Al6 Re1 in #63, interstitial Re / r²SCAN (remark: a host atom left its site as it relaxed; may depend on the cell's size; another form has nearly the same energy) / relaxation volume V_rel calculated with a supercell of 224 lattice sites: 9.2 Å3 / separation between the defect atom and its nearest Al neighbour: 2.48 Å
4H-SiC in P63mc, N on C's site next to O on C's site, in its lowest form at each charge / DD-r2SCAN (remark: the pair may not be bound; not checked against measurements) / relaxation volume ΔV_rel of the +2 charge state, Fermi energy at the valence band edge: -1.2 Å3 / relaxation volume in charge state +2 with the Fermi level at the conduction band minimum: -0.2 Å3 / slope of defect formation energy vs. (001) biaxial tensile strain, charge state +2, Fermi level at VBM: -101 meV/% / strain derivative of the defect formation energy for uniaxial stress along [100] (tensile strain positive), charge state +2, EF at the VBM, minimum over defect orientations: -110 meV/% / maximum strain derivative of the defect formation energy over orientations, uniaxial tension along [100], charge state +2, Fermi level at the VBM: 45 meV/%
cubic diamond (carbon), substitutional Mg, lowest-energy configuration for each charge state / DD-r2SCAN / relaxation volume ΔV_rel of the -2 charge state, Fermi energy at the valence band edge: 11.2 Å3 / relaxation volume in charge state -2 with the Fermi level at the conduction band minimum: 9.5 Å3 / slope of defect formation energy vs. (001) biaxial tensile strain, charge state -2, Fermi level at VBM: -586 meV/% / slope of defect formation energy vs. tensile strain, uniaxial stress along [110], charge -2, Fermi level at the valence band edge: -290 meV/%
α-Al2O3 in R-3c, N on O's site next to interstitial Cu, in its lowest form at each charge / r²SCAN (remark: not checked against measurements) / relaxation volume in charge state 0: 12.7 Å3 / slope of the defect formation energy versus biaxial strain in the (001) plane (tensile positive) for charge state 0: -225 meV/% / lowest slope of formation energy vs. tensile strain among defect orientations, uniaxial stress along [100], charge 0: -93 meV/% / strain sensitivity of the defect formation energy under [100] uniaxial tensile stress, signed maximum over orientations (q = 0): -72 meV/%
nickel monosilicide (NiSi) in #62, interstitial F atom, lowest-energy site, F coordinated by 1 Si and 2 Ni, host Si pushed off lattice sites / r²SCAN (remark: rough, from a coarse k-mesh) / defect relaxation volume: 14.6 Å3
CuAu-I ordered InGaAs2 in P-4m2, As on In's site, an ordered alloy, in its lowest form at each charge / r²SCAN (remark: not checked against measurements) / relaxation volume ΔV_rel of the +1 charge state, Fermi energy at the valence band edge: -1.0 Å3 / relaxation volume in charge state +1 with the Fermi level at the conduction band minimum: 14.4 Å3 / slope of defect formation energy vs. (001) biaxial tensile strain, charge state +1, Fermi level at VBM: -30 meV/% / dE_f/dε under uniaxial stress ∥ [100] (tetragonal setting, tensile ε > 0, charge state +1, EF = E_VBM): -15 meV/%
B1 zirconium nitride, Ga-for-Zr substitution / RPBE (remark: not checked against measurements) / defect relaxation volume: -2.1 Å3 / rate of change of formation energy with (001) in-plane biaxial tensile strain: 48 meV/% / formation energy change per unit tensile strain under [100] uniaxial stress: 20 meV/%
monoclinic zirconia in #14, Si–O defect pair (Si_Zr–O_i), lowest-energy configuration for each charge state / HSE (remark: not checked against measurements) / relaxation volume in charge state 0: -0.9 Å3 / slope of the defect formation energy versus biaxial strain in the (001) plane (tensile positive) for charge state 0: 27 meV/% / strain derivative of the defect formation energy under uniaxial tension along [100], charge state 0: -6 meV/%